DFT results

D023 zirconium trialuminide in No. 139, crystal structure from r2SCAN by r2SCAN + SOC + Boltzmann transport with a constant relaxation time (remark: the same calculation in r2SCAN missed its lab check on Hall coefficients for a constant mean free path; a component's sign depends on the scattering that is assumed) => ordinary R_H at 295 K (H ∥ a, low-field limit, negative if electron-like) -5.08 ×10⁻¹⁰ m³/C, ordinary part of the weak-field Hall coefficient at 295 K for H//c (R_H < 0 if electron-like) -0.942 ×10⁻¹⁰ m³/C, ordinary Hall coefficient R_0 in the weak-field limit at 295 K, averaged over directions (negative for electron-like carriers) -3.70 ×10⁻¹⁰ m³/C
bare anatase TiO2(101), Si atom (in C3H9Si; bonded to 3 C, and to O of the surface) of reacted SiMe3Cl (split into C3H9Si (on O) and Cl (on Ti)), coverage 0.86 per nm² by r2SCAN ΔSCF on r2SCAN+rVV10 geometries (remark: its lab check passed, but had no case like this; other products may be lower) => silicon 2p3/2 ionisation energy referred to the adsorbate-free surface's vacuum level after calibration against a single measured line 106.28 eV
gas-phase reaction MoCl5(NHtBu) → MoCl5 + NHtBu by a collision-limit estimate on r2SCAN-D4//PBE0-D3(BJ) (remark: not checked against measurements) => log10 of the upper limit to the high-pressure-limit rate constant (s⁻¹) at 200 °C 3.8, log10 of the upper limit to the high-pressure-limit rate constant (s⁻¹) at 300 °C 6.7, log10 of the upper limit to the high-pressure-limit rate constant (s⁻¹) at 400 °C 8.7
4H-silicon carbide, (V_C + As_Si) complex, on a hexagonal Si lattice site and a quasi-cubic C lattice site, total spin moment 0 μB in the +3 charge state and 1 μB in the +2 charge state by hybrid DFT (HSE06) (remark: the pair isn't bound at some charges) => (3+/2+) defect level above the top of the valence band 0.76 eV, (3+/2+) defect level below the bottom of the conduction band 2.38 eV
gas-phase reaction NbF5 + H2O2 → Nb(OOH)F4 + HF by PW6B95-D3(BJ)//ωB97X-D3(BJ) (remark: the same calculation in ωB97M-V missed its lab check on transition metals' reaction enthalpies) => 298 K reaction enthalpy 6.4 kJ/mol
NF3 adsorbate on a hydroxylated monoclinic ZrO2(-111) surface with a bridging OH coverage of 4.5 per nm², adsorbed without dissociation, 0.75/nm² by HSE06-D3//r2SCAN+rVV10 (remark: not checked against measurements; at best metastable, as a reacted form is lower in r2SCAN+rVV10) => energy of adsorption, negative when adsorption is favorable -0.37 eV
amorphous WO3 surface (4.1 OH nm⁻²) representing the native oxide on W compared with the amorphous SiO2 surface (4.1 OH nm⁻²), initial uptake of dichlorobis(cyclopentadienyl)hafnium with no inhibitor, P_prec = 10 Pa by transition-state theory on ωB97M-V//r2SCAN+rVV10 (no better than guessing on published processes) (remark: r2SCAN+rVV10 missed its lab check on sticking probabilities; first steps on ideal surfaces, not a film's selectivity; one patch of a glass that a learned potential made; the limits are for a further step that takes 1 s or no time; the reference surface relaxed to a lower form; the slab has a lower form; this approach missed its lab check on selectivity; uptake on SiO2 may be too low; uptake on oxidised W may be too low) => lower-bound log₁₀ uptake-rate ratio, oxidised W/SiO2, at 150 °C -2.6, upper limit of log10 of the uptake rate on oxidised W over that on SiO2 at 150 °C -0.4
zinc-blende SiC (3C, F-43m) with 3.12% Te substitution on the C sublattice (1.5×10²¹ dopants/cm³), neutral dopants on a regular lattice, r2SCAN cell of the dopant-free crystal, SOC off by LAK on r2SCAN geometries (remark: not checked against measurements; the mass is rough, as the band is strongly mixed) => band velocity at E_F normalised to the undoped value after correction for band folding by the dopant array 1
fourth transition state in the aqueous cleavage of the Si-N bond of SiF3-N(SiH3)2 (a cluster model of silicon nitride) by H2SO4, 3 further explicit waters, etchant at 1 mol/L, its parts already together, associative path; at this point: Si-O forms and H transfer by ωB97M-V/SMD//B3LYP-D4 => Si(central)–N(leaving) Wiberg index 0.47, intrinsic atomic orbital (IAO) charge on the Si center 1.97 e, IAO-derived partial atomic charge on the N being displaced -1.09 e, Wiberg index of the developing Si···O bond 0.09
nitrogen incorporated in place of oxygen in an amorphous oxide of In, Ga and Zn in the atomic ratio 3:2:1 by hybrid DFT (HSE06) (remark: a learned potential made the glass; not checked against measurements, and a related check on crystals missed; a single hole may be bound too weakly) => standard deviation over sites of the effective correlation energy U 0.31 eV
gaseous SiOFBr, name: bromofluorooxosilicon by CCSD(T)//ωB97X-D3(BJ) (remark: not checked against measurements) => vertical electron affinity 0.48 eV, adiabatic EA 1.75 eV, negative-ion vertical detachment energy 2.96 eV
cubic ruthenium aluminide (RuAl) in No. 221, Hf_Ru defect by PBEsol + defect scattering theory (remark: not checked against measurements; may not be converged with the cell's size) => specific residual resistivity (dilute limit) 9.68 μΩ cm per at.%
InGaZnO4 (amorphous, low density, 4.75 g/cm³), O atom (bonded to 1 In, 1 Ga and 1 Zn; 3.17 Å from the defect) at an O vacancy holding one H (charge +1; as H on metal; the missing O was bonded to 2 In and 1 Ga; nearest metals Ga at 1.7 Å, In at 2.0 Å, In at 2.4 Å, Ga at 3.3 Å and Zn at 3.8 Å) by LAK on r2SCAN geometries (remark: such values missed their lab check; a learned potential made the glass) => nuclear quadrupole coupling constant C_Q of ¹⁷O 4.63 MHz
OH-terminated amorphous HfO2 (6.7 OH nm⁻²), MoCl5 adsorbed on a full inhibitor layer of butylphosphonic acid (bound by BuPO3H2 + OH* → PC4H10O3* + H2O; 3.3 per nm²), 1.19 nm² supercell by transition-state theory on optB88-vdW//r2SCAN+rVV10 (remark: not checked against measurements; one patch of a glass that a learned potential made; the adsorbed precursor has a lower state, perhaps behind a barrier; with estimated vibrations) => log10 of the molecular desorption rate constant in s⁻¹ at 250 °C 10.6, log10 of the molecular desorption rate constant in s⁻¹ at 400 °C 11.9, log10 of the molecular desorption rate constant in s⁻¹ at 550 °C 12.8
zinc-blende GeSi in No. 216, Br_Ge defect, ordered model, q = +1, n_def = 1×10²⁰ cm⁻³, without phonon-carrier scattering by r2SCAN + T-matrix and Boltzmann transport (remark: this method missed its lab check on dopants that give free carriers; rough, as its electronic state depends on the k-points; the real, disordered material conducts heat much less well; rough, as an atom is too loosely held to be harmonic) => relative decrease in lattice thermal conductivity κ_L at room temperature 74 %, excess thermal resistivity at room temperature 22 m K/kW
gas-phase ion-pair formation e⁻ + In(O)Me → InO⁻ + CH3⁺ + e⁻ by r2SCAN-D4//ωB97X-D3(BJ) (remark: not checked against measurements) => reaction threshold energy from thermochemistry at 0 K 10.06 eV
amorphous In-Zn oxide (In:Zn = 1:3), Zn atom (neighbours O at 1.98, 2.02, 2.03 and 2.18 Å; nearest metal Zn at 2.92 Å; 2.1 Å from the defect) at an O vacancy (charge +1; the missing O was bonded to 4 Zn; nearest metals Zn at 1.9 Å, Zn at 2.1 Å, Zn at 2.3 Å, Zn at 2.4 Å and Zn at 3.4 Å) by DFT (r2SCAN) (remark: a learned potential made the glass; the structure isn't a minimum in HSE06; it may ionize in a larger cell; this form is never the stable one in HSE06) => spin-up minus spin-down s-electron count in the atomic PAW sphere 0.011 electrons, on-site p spin magnetisation within the PAW radius 0.012 electrons, d-projected spin population within the atomic PAW sphere 0.008 electrons
electron-induced heterolytic cleavage CrO2Br → CrOBr⁺ + O⁻ in the gas phase by CCSD(T)//ωB97X-D3(BJ) (remark: not checked against measurements; some of this molecule's thresholds have a large triples correction; spin-contaminated; a ground state's spin is unsure) => reaction threshold energy from thermochemistry at 0 K 12.42 eV
trigonal Al3Pt2 in No. 164, Al_i defect, most stable open-site configuration found, dumbbells excluded by r2SCAN + dilute-defect thermodynamics (remark: not checked against measurements) => effective formation energy at 300 °C in the stoichiometric crystal 1.48 eV, effective defect formation energy E_f,eff from the local Arrhenius slope of concentration at 300 °C, off-stoichiometric with 0.2 at.% excess Al 0.74 eV, effective defect formation energy E_f,eff from the local Arrhenius slope of concentration at 300 °C, off-stoichiometric with 0.2 at.% excess Pt 2.46 eV
clean tungsten (110) surface, reaction Si(nPr)(OMe)3 → Si(nPr)(OMe)2* + OMe* (Si(nPr)(OMe)3 = trimethoxy(propyl)silane), 1.13 nm² periodic slab, gas held at 10 Pa by transition-state theory on r2SCAN+rVV10 (remark: this method missed its lab check on sticking probabilities; the adsorbed molecule has a nearly broken bond) => k_B T² d ln k/dT for the reaction from the adsorbed state at 250 °C 0.13 eV, log₁₀ of the Arrhenius prefactor for the surface reaction starting from the adsorbed state, in s⁻¹, at 250 °C 13.6, decadic logarithm of the rate coefficient in s⁻¹ for reaction out of the adsorbed state at 250 °C 12.3
amorphous In-Ga-Zn oxide (In:Ga:Zn = 1:3:6), Ga atom (bonded to 4 O; 2.07 Å from the defect) at an O vacancy (charge +2; the missing O was bonded to 1 Ga and 3 Zn; nearest metals Ga at 2.1 Å, Zn at 2.4 Å, Zn at 2.4 Å, Zn at 2.6 Å and Zn at 2.9 Å) by DFT (r2SCAN) (remark: not checked against measurements; a learned potential made the glass; includes a lasting rearrangement of the glass; without the cell's charged background, about 0.2 eV higher per unit of positive charge; with the core hole its sign may differ) => initial-state Ga 1s core-level shift (CLS) from the mean Ga binding energy in the defect-free film -0.17 eV, initial-state ΔBE(Ga 1s) vs. the same atom without the defect -0.29 eV
the reaction AlI* → Al* + I* on Mo(111) by rev-vdW-DF2 (remark: this method missed its lab check; the saddle is mainly another motion than the bond's breaking) => barrier height from the adsorbed reactant to the transition state 0.05 eV, transition-state energy referenced to the vapor-phase reactant -3.79 eV
amorphous Si3N4 with 4.3 NH2 and 4.3 NH per nm², C atom (in C5HF6O2, which has no bond to the surface; bonded to H and 2 C) of reacted hexafluoroacetylacetone (enol) (split into C5HF6O2 (with no bond to the surface) and H (on N)), coverage 0.86 per nm² by r2SCAN ΔSCF on r2SCAN+rVV10 geometries (remark: not checked against measurements; one small patch, and a learned potential made the glass; the surface is metastable, as it has a lower form; other products may be lower) => ΔE_B(C 1s) relative to C bound to H and 2 C in gaseous H(hfac) -3.38 eV, initial-state part of the C 1s shift (relative to C bonded to H and 2 C in gaseous Hhfac) -2.21 eV, final-state (screening) part of the C 1s shift (relative to C bonded to H and 2 C in gaseous Hhfac) -1.17 eV
pair of neutral Mn and Br atoms in vacuum, lowest electronic state found, interaction energy divided by the bare nuclear Coulomb repulsion by scalar-relativistic r2SCAN (remark: not checked against measurements) => screening function at an interatomic distance of 1.2 Å 0.00429, screening function at an interatomic distance of 1.3 Å 0.00290, screening function at an interatomic distance of 1.4 Å 0.00191, screening function at an interatomic distance of 1.5 Å 0.00118, screening function at an interatomic distance of 1.6 Å 0.000649, screening function at an interatomic distance of 1.8 Å -1.08e-05
GaN in P63mc, slip by 1/3[-1-123] on (11-22), between atomic planes 1.02 Å apart by LDA on r2SCAN geometries (remark: not checked against measurements) => unstable stacking fault energy γ_usf with in-plane relaxation also allowed 3344 mJ/m²
gas-phase reaction AlH2(vinyl) → AlH3 + C2H2 by transition-state theory on ωB97M-V//PBE0-D3(BJ) (remark: not checked against measurements; the saddle lies below the separated products) => log10 k∞ (s⁻¹) at 200 °C -7.6, log10 k∞ (s⁻¹) at 300 °C -3.9, log10 k∞ (s⁻¹) at 400 °C -1.4
clean (111) surface of platinum, one impact of a neutral 6.8 eV Xe atom, incident angle 45° (0° = normal), undeflected path 1.08 Å from one Pt and 1.87 Å from a second, both in the top layer, sample at 0 K, depths referenced to the topmost host atom, negative outward by r2SCAN molecular dynamics (remark: one trajectory, not a mean) => ΔE_pot at 129.6 fs 2.86 eV, ΔE_pot at 135.6 fs 2.72 eV, ΔE_pot at 193.4 fs 1.78 eV, ΔE_pot at 247.1 fs 1.92 eV, ΔE_pot at 273.9 fs 1.70 eV, ΔE_pot at 327.8 fs 1.13 eV
gaseous YBr(NH2), name: amidobromoyttrium by ωB97M-V//ωB97X-D3(BJ) (remark: not checked against measurements) => adiabatic EA 1.16 eV
gaseous GeCl4(NHMe2), name: tetrachloro(dimethylamine)germanium by ωB97X-D3(BJ) => Ge Hirshfeld charge 0.41 e, Hirshfeld q_min(Cl) -0.21 e, Hirshfeld charge of the most positive chlorine atom -0.14 e, Hirshfeld charge on the dimethylamine ligand 0.23 e
gas-phase ligand exchange Mo(CH2CHCH2)Cp(CO)2 + AlCl3 → MoCpCl(CO)2 + Al(CH2CHCH2)Cl2 by r2SCAN-D4//ωB97X-D3(BJ) (remark: not checked against measurements) => 298 K reaction enthalpy 152.3 kJ/mol
the gas-phase dissociative ionization e⁻ + SiCpCl3 → SiCl3 + Cp⁺ + 2 e⁻ by ωB97M-V//ωB97X-D3(BJ) (remark: not checked against measurements) => reaction threshold energy from thermochemistry at 0 K 11.56 eV
Rh(acac) + CH4 → RhH(acac)(CH3) (oxidative addition, gas phase), acac: acetylacetonate by transition-state theory with Eckart tunneling on ωB97M-V//ωB97X-D3(BJ) (remark: this method missed its lab check on rates; a ground state's spin is unsure; needs a change of spin, so may be far slower; overstated, as the saddle lies below the reactants; may be far slower at low pressure) => common logarithm of the limiting high-pressure second-order rate constant in cm³/(molecule·s) at 100 °C via the singlet pathway -12.6, common logarithm of the limiting high-pressure second-order rate constant in cm³/(molecule·s) at 200 °C via the singlet pathway -12.7, common logarithm of the limiting high-pressure second-order rate constant in cm³/(molecule·s) at 300 °C via the singlet pathway -12.8, common logarithm of the limiting high-pressure second-order rate constant in cm³/(molecule·s) at 400 °C via the singlet pathway -12.8